First-principles data

r2SCAN gives a dilute Sn solute in CaAuIn2 (Cmcm) (remark: it replaces In) a solution energy at the solubility limit of 0.14 eV and a solute-induced volume change of 1.1 Å³ per solute atom.
r²SCAN+rVV10 gives Rb₃Sb₂I₆Br₃ (P3̄m1, no. 164) an E_form of -1.1 eV atom⁻¹.
r2SCAN predicts that the (101) surface of Zr2Ni2GaBi (I-42d) (ending in half a plane of Ni over ZrBi, Ni and ZrGa) has an outward displacement of the outermost Ni atoms relative to the slab centre of -0.28 Å.
r²SCAN+rVV10 predicts that a random substitutional alloy of Ge₀.₉₄₃Pb₀.₀₅₇Te (R3m, no. 160) has a volume of 28 A^3/atom.
HSE06 predicts that a selenium vacancy defect in In₃AsSe₆ (P1̄, no. 2) (site 2i at 0.26 0.95 0.09) (remark: further charges may be stable) has a (+2/0) charge transition level above the VBM of 0.98 eV and a (+2/0) charge transition level below the CBM of 0.43 eV.
r2SCAN predicts that the (011) Nb₄Mo₃Ru surface (Pmmm, no. 47) (top layer half a layer of NbRu, then NbMo) has a surface energy per unit area of 3.1 J/m².
HSE06 gives the (001) AgV₃O₈ surface (P2₁/m, no. 11) (top layer O, then V, from the bulk band edges) a valence band maximum below the vacuum level of 8.5 eV.
r2SCAN gives a neutral Si vacancy in Ti3P-type Nb3Si (P42/n) (Si-rich) a defect formation energy without geometry optimisation of 4.48 eV and a change in total magnetization of 0.0 μB.